formula  space group  case  functional  calculated band gap E_g [eV]
SnIn5Sb3Te  P1  -1.2% strain applied along the [010] axis  HSEsol  0.15
Sc3InN4  Cmmm  -  HSE12s  2.05
AuCu3I4  P-43m  -  HSE06  2.00
TaVN2  Pmn21  -  HSE06  0.00
CuPdSn8  C222  -  LDA  0.00
VNa2KO4  I-42m  P = 2.5 GPa  PBEsol  3.92
La2SeF2Cl2  R-3m  +1.2% uniaxial strain along [1-100]  DD-r2SCANH+SOC  4.55
Al2TeSe4  I4/m  -  HSE06  2.23
Ir2HfSc  Cmmm  -  r2SCAN  0.00
Heusler InAg2Li  -  -  TM  0.00
HgZn2Se3  C2  -  PBEsol  0.60
MgZnSe2  Pna21  -  r2SCAN  2.66